compound & system & method & remark & result \\
\hline
TiO2:Al,F (rutile, 1 Al_Ti + 1 F_O in 16 f.u.) & lowest arrangement found, stress-free, space group Cm & DD-PBE0 on r2SCAN+rVV10 geometries & not checked against measurements & calculated band gap 3.2 eV \\
polar orthorhombic HfO2 (space group 29) with cation-site Sc at 6.25% and compensating O vacancies on 1.56% of the O sublattice & stress-free, one quasi-random Hf30Sc2O63 cell & r2SCAN+rVV10 & not checked against measurements & calculated band gap (counting any defect levels) 3.9 eV \\
Ti-doped t-Hf0.5Zr0.5O2 (P42/nmc, 12.5% Ti on cation sites) & clamped to the polar phase's (001) plane at +2% biaxial strain, in its own lowest orientation, one quasi-random Hf14Zr14Ti4O64 cell & r2SCAN & not checked against measurements; the tetragonal cell is distorted, and is tetragonal only on average & calculated band gap (counting any defect levels) 3.8 eV \\
polar orthorhombic (Pca21) HfO2 with Y on 6.25% of the cation sites, Ce on 3.12% of the cation sites and compensating vacancies on 1.56% of the O sites & stress-free, one quasi-random Hf29Y2CeO63 cell, uniform polarization reversal through the tetragonal structure & HSE06 on r2SCAN+rVV10 geometries & - & calculated band gap (at the transition state) 4.0 eV \\